## PtIrBr7 in C222
r2SCAN+rVV10 results
computed band gap: 1.15 eV

## Al2O3 in Pna21
DFT (r2SCAN) results
computed band gap: 5.99 eV
measured: Al2O3 (phase not stated): band gap = 8.8 eV (approximate)

## (CH3Cl)2(Cl2) in P2_1/c
rev-vdW-DF2 results
computed band gap: 2.95 eV

## LaYTiO5 in P4/mmm
DFT (r2SCAN) results
computed band gap: 2.46 eV

## AlHTe in C2/m
r2SCAN+rVV10 results
computed band gap: 1.87 eV

## CuCoO(AsO4) in P-1
r2SCAN+U+rVV10 results
computed band gap: 0.00 eV

## Ca3AgO4 in Pm-3m
DFT (r2SCAN) results
computed band gap: 0.00 eV

## GaRuO4 in P2_1/c
r2SCAN+rVV10 results
computed band gap: 0.46 eV